First-principles data

[HSE06 on r2SCAN geometries] Si(100)-(2×1) with Cl-saturated dimers (1 Cl on each dimer Si), recoil ejection of Cl from the surface, kick along the outward normal to the Cl atom, which has 1 Cl-Si bond to the surface and is outermost, 1.18 nm² cell at 0 K (remark: the same calculation in r2SCAN missed its lab check on differences between elements' cohesive energies): E_removal (neutral Cl to infinite separation, unrelaxed) = 4.06 eV
[RPBE on r2SCAN geometries] rearranged form of bare β-Si3N4(0001), recoil ejection of N from the surface, kick along the outward normal to the N atom, which has 2 N-Si bonds to the surface and is outermost, 1.50 nm² cell at 0 K (remark: not checked against measurements): E_removal (neutral N to infinite separation, unrelaxed) = 7.21 eV
[HSE06 on r2SCAN geometries] α-cristobalite SiO2(101) with 4.9 single silanols per nm², recoil ejection of OH from the surface, kick along the outward normal to the group OH as a whole, which has 1 O-Si bond to the surface and whose O lies 0.18 Å below the highest atom, 1.63 nm² cell at 0 K (remark: not checked against measurements): energy to remove a neutral OH fragment to infinity without any relaxation = 6.10 eV
[r2SCAN+rVV10 on r2SCAN geometries] dimerized Si0.5Ge0.5(100) (2×1) with one Cl adsorbed on every dimer atom, recoil ejection of Cl from the surface, kick 50° from the outward normal at a random open azimuth to the Cl atom, which has 1 Cl-Ge bond to the surface and is outermost, 1.22 nm² cell at 0 K (remark: not checked against measurements): E_removal (neutral Cl to infinite separation, unrelaxed) = 3.67 eV
[RPBE on r2SCAN geometries] initially bare monoclinic HfO2(-111), then modified (added HCl: 3.1 per nm²), recoil ejection of Cl from the surface, kick along the outward normal to the Cl atom, which has 1 Cl-Hf bond to the surface and is outermost, 1.31 nm² cell at 0 K (remark: not checked against measurements): E_removal (neutral Cl to infinite separation, unrelaxed) = 5.20 eV
[HSE06 on r2SCAN geometries] AlN(10-10) surface without adsorbates, recoil ejection of N from the surface, kick 25° from the outward normal at a random open azimuth to the N atom, which has 3 N-Al bonds to the surface and is outermost, 0.93 nm² cell at 0 K (remark: not checked against measurements): E_removal (neutral N to infinite separation, unrelaxed) = 8.84 eV
[PBEsol on r2SCAN geometries] (110)-oriented copper with 1.4 × 10¹⁴ chlorine atoms/cm² added to its bare surface, recoil ejection of CuCl from the surface, kick along the outward normal to the group CuCl as a whole with ligands that it shared with its neighbours, which has 7 Cu-Cu and 1 Cl-Cu bonds to the surface and whose Cu lies 1.83 Å below the highest atom, 0.72 nm² cell at 0 K (remark: the same calculation in r2SCAN missed its lab check on differences between elements' cohesive energies): energy to remove a neutral CuCl fragment to infinity without any relaxation = 4.48 eV
[r2SCAN meta-GGA] initially bare W(110), then modified (added O: 7.1 per nm²), recoil ejection of O from the surface, kick along the outward normal to the O atom, which has 3 O-W bonds to the surface and is outermost, 0.85 nm² cell at 0 K (remark: this method missed its lab check on differences between elements' cohesive energies): E_removal (neutral O to infinite separation, unrelaxed) = 7.36 eV